Simulation summary

[r²SCAN+rVV10] ordered TlAgTe0.5S0.5 [P2_1/m]: magnetic moment = 0.00 μB per atom
[r²SCAN+U+rVV10] I6MnNb [R3] (remark: the magnetic order is undecided): magnetic moment = 0.75 μB per atom
[DFT (r2SCAN)] CaGeNaPd6 [R3m]: ρ = 8.09 g cm⁻³, E_compound − E_competing phases = 44 meV/atom, atomization energy per atom = 3.98 eV atom⁻¹, total density of states (TDOS) at E_F = 0.31 per eV per atom
[DFT (r2SCAN)] AlGeSbO6 [P312]: ρ = 6.09 g cm⁻³, E_compound − E_competing phases = 53 meV/atom, atomization energy per atom = 5.11 eV atom⁻¹
[DFT (PBE)] UNI [P4/nmm]: E_form = -1.30 eV atom⁻¹
[an independent-particle absorption spectrum (r²SCAN, shifted to HSE06's gap)] M-type lutetium tantalate [C2/c], gap: HSE06, wavelength: 589, thickness: 500: calculated absorption onset offset E_onset − E_g = 0.27 eV, difference in optical absorption threshold between polarizations = 0.15 eV, α at λ = 589 nm = 0.00 per μm, theoretical maximum solar cell efficiency for a film 500 nm thick = 0.0 %, 589 nm refractive index = 2.10, birefringence at a wavelength of 589 nm = 0.104
[DFT (r2SCAN)] H4K2Pd [I4/mmm]: ρ = 2.42 g cm⁻³, E_compound − E_competing phases = -42 meV/atom, atomization energy per atom = 2.52 eV atom⁻¹
[DFT (r2SCAN)] As2CuMn2Ni [Pmn2_1]: bulk elastic modulus = 104 GPa